Simulation summary

With optB88-vdW//rev-vdW-DF2, we obtain for Rh(acac)(cod) adsorbed on Rh(211) precovered with 5.6 CH3 per nm² (1.78 nm² cell, acac: acetylacetonate, cod: 1,5-cyclooctadiene) (remark: the same calculation in rev-vdW-DF2 missed its lab check on clean surfaces) an adsorption energy E_ads (negative = bound) of -1.11 eV and a change in E_ads with respect to the pristine surface (positive = less strongly bound) of 2.34 eV.
With RPBE//rev-vdW-DF2, we obtain for the SiF3N(CH3)2–NiSi(010) adsorption system (nickel/silicon surface termination, Miller indices in the b < a < c setting) (remark: the same calculation in rev-vdW-DF2 missed its lab check) an adsorption energy E_ads (negative = bound) of 0.64 eV and a formation energy relative to CH4(g), NH3(g), SiH4(g), HF(g) and H2(g) of -1.01 eV.
Calculations on AlHMe2 adsorbed on Si(111), with one H on each top Si atom (coverage 0.87 per nm², intact) with r2SCAN+rVV10 (remark: not checked against measurements; counts from the monomer, though the vapour can be largely dimers) yield an adsorption energy (negative if bound) of -0.44 eV.
Calculations on ZrCl4 adsorbed on F-bearing α-quartz SiO2(0001) (9.7 F per nm²) (intact molecule, surface coverage 0.70 nm^-2) with ωB97M-V//r2SCAN+rVV10 (remark: not checked against measurements) yield an adsorption energy (negative if bound) of -0.49 eV.
Calculations on SiMe3(NMe2) adsorbed on bare β-Si3N4(10-10) (intact molecule, surface coverage 0.76 nm^-2) with rev-vdW-DF2//r2SCAN+rVV10 (remark: not checked against measurements; a bond of the surface opens) yield an adsorption energy (negative if bound) of -2.92 eV.
With r2SCAN+rVV10//rev-vdW-DF2, we obtain for MoF5 adsorbed on Mo(110) already carrying 7.1 CH3 adsorbates per square nanometre (cell cross-section 1.12 nm^2) (remark: the same calculation in rev-vdW-DF2 missed its lab check on clean surfaces; the layer rearranges into a higher form than its reference, and a lower one may exist) an adsorption energy E_ads (negative = bound) of -3.20 eV.
With optB88-vdW//rev-vdW-DF2, we obtain for O2 on Ru(0001) with 1.9 Me-amd nm⁻² preadsorbed (1.59 nm² cell, Me-amd: N,N'-dimethylacetamidinate) (remark: the same calculation in rev-vdW-DF2 missed its lab check on clean surfaces; an adsorbed state may be short-lived; only a state on top of the layer, and a chemisorbed one may have been missed) an adsorption energy E_ads (negative = bound) of -0.47 eV.
With r2SCAN+rVV10//rev-vdW-DF2, we obtain for HI adsorbed on Cl-precovered Ir(111) with 7.8 Cl atoms per nm² (cell cross-section 1.03 nm^2) (remark: the same calculation in rev-vdW-DF2 missed its lab check on clean surfaces; the layer rearranges into a higher form than its reference, and a lower one may exist; the search may have missed a lower arrangement of the layer) an adsorption energy E_ads (negative = bound) of -0.51 eV.